[PBEsol on HSE06 geometries] tetragonal germanium dioxide, point defect Tc_Ge, charge -1, spin 1, about D2h symmetry: total germanium spin population = -0.01 electrons, total oxygen spin population = 0.44 electrons, total technetium spin population = 1.57 electrons